First-principles data

Within r2SCAN+rVV10, an O atom (bonded to H and C; accepting an H bond from O, donating 2 H bonds to O) of intact adsorbed acetylacetone (enol) on TiO₂(001) (anatase, hydroxylated, terminal OH at 4.7 nm⁻²) (areal coverage of 0.78 per square nanometer) (remark: the real surface's full reconstruction is left out) is found to have a bond length O-H of 1.02 Å, a bond length O-C of 1.31 Å, a hydrogen-bond length from H to its acceptor (accepted from O) of 2.04 Å, a shortest hydrogen-bond length from H to its acceptor (donated to O) of 1.54 Å and a height above the adsorbate-free surface's top heavy atom of 1.2 Å.
A Zn atom (bonded to 5 O; 3.72 Å from the defect) at an O vacancy holding two H (charge +2; as one H on metal and a hydroxyl; the missing O was bonded to 1 Ga and 3 Zn; nearest metals Ga at 1.7 Å, Zn at 2.3 Å, Zn at 2.8 Å, Zn at 3.0 Å and Zn at 3.4 Å) in a-Ga-Zn-O (cation ratio Ga:Zn = 1:2) was studied in DFT (r2SCAN) (remark: such values missed their lab check; a learned potential made the glass), where its quadrupole coupling C_Q of ⁶⁷Zn equals -13.2 MHz and its field-gradient asymmetry η equals 0.68.
Within HSE06 on r2SCAN geometries, an O atom (bonded to 3 Ga at 1.84 to 1.95 Å) (the lower in coupling of 2 such) in amorphous Ga-Zn oxide (Ga:Zn = 2:1) (defect-free, quenched sample 4) (remark: such values missed their lab check; a learned potential made the glass) is found to have a quadrupole coupling C_Q of ¹⁷O of 5.76 MHz.
the aqueous cleavage of the Si-N bond of Si(CH3)(OH)2-NHSiH3 (a cluster model of SiCN) by water (helped by NH3) (3 further explicit waters, etchant at 1 mol/L, associative path) was studied in LC-ωPBE-D3(BJ)/SMD//B3LYP-D4 (remark: this method missed its lab check; the change with temperature is unreliable; ωB97M-V's Si-N barriers are far below those from measured etch rates), where its log10 of the Eyring rate per bond in s⁻¹ (80 °C, 1 mol/L of etchant) equals -0.5.
Within DFT (r2SCAN), Os on Al's site in Al3Sc in Pm-3m is found to have a Bader charge of Os of -3.76 e, a magnetic moment of Os of 0 μB, a relaxation volume of -3.1 Å³, a shortest Os-Al distance of 2.75 Å and a shortest Os-Sc distance of 2.93 Å.
Within RPBE on r2SCAN+rVV10 geometries, a short-circuited TiN(111)/Hf₀.₅Zr₀.₅O₂(001)/TiN(111) capacitor with a polar Pca2_1 film and N-terminated electrodes (8 cation planes thick, ordered alloy, rock-salt TiN strained to fit the film, abrupt single-domain model, polarization counted from cubic fluorite, with 1/2 O added and 1/2 H added for each outermost cation at its top interface, polarized toward the top interface) (remark: not checked against measurements; an electrode reconstructed; an electrode reconstructed in the reference capacitor; includes any change in the interface's reconstruction) is found to have an energy change from the stoichiometric interface (relative to O2 and H2 at 0 K, uncorrected) of -3.81 eV per OH added.
Within RPBE ΔSCF on r2SCAN+rVV10 geometries, an N atom (bonded to 2 C and Mo) of intact adsorbed Mo(NMe2)4 on clean Mo(110) (areal coverage of 0.89 per square nanometer) (remark: its lab check passed, but had no case like this; partly dissociated, with a bond stretched by over 18%) is found to have a core-level N 1s binding energy (from the Fermi level, calibrated to one measured line) of 397.95 eV.
Within DFT (r2SCAN), P on Si's site next to Sc on Si's site in 4H-SiC in P63mc (4H polytype, charge +1, C1 symmetry) is found to have a mean distance from P to 2 C neighbours (for the defect's P) of 1.782 Å and a net spin moment of 1 μB.
The P interstitial (Pᵢ) in fluorite CeO₂ was studied in DFT (r2SCAN) (remark: this charge state isn't settled), where its distance from the P atom to its nearest neighbour, O (charge +5) equals 1.52 Å, its distance from the P atom to its nearest neighbour, O (charge +1) equals 1.60 Å and its distance from the P atom to its nearest neighbour, O (charge -1) equals 1.62 Å.
Within DFT (PBEsol), the band of the bend of OH bonded to Si (mixed with the rock of CH3 bonded to Si; 2 modes per cell) on α-cristobalite SiO₂(101) with 2.4 trimethylsilyl-capped oxygen atoms and 2.4 OH groups per nm² (1.6 nm² surface cell) (remark: such values missed their lab check in r2SCAN+rVV10; one of several forms of this termination; less sure, as it couples to atoms that were held) is found to have a harmonic wavenumber (intensity-weighted mean) of 812 cm-1.
Within DFT (r2SCAN), an O atom (bonded to 2 In and 2 Zn at 2.05 to 2.16 Å) in amorphous In-Ga-Zn-O (In:Ga:Zn = 1:1:4) (sample 5, generated by quenching, no defect introduced) (remark: such values missed their lab check; a learned potential made the glass) is found to have a quadrupole coupling C_Q of ¹⁷O of 2.71 MHz and a field-gradient asymmetry η of 0.28.
Within LAK on r2SCAN geometries, an O atom (bonded to 4 In; 3.31 Å from the defect) at an O vacancy (charge +2; the missing O was bonded to 2 In and 1 Ga; nearest metals Ga at 2.0 Å, In at 2.5 Å, In at 3.0 Å, In at 3.2 Å and Ga at 3.4 Å) in a-In-Ga-O (cation ratio In:Ga = 3:1) (remark: such values missed their lab check; a learned potential made the glass; includes a lasting rearrangement of the glass) is found to have a quadrupole coupling C_Q of ¹⁷O of -1.34 MHz.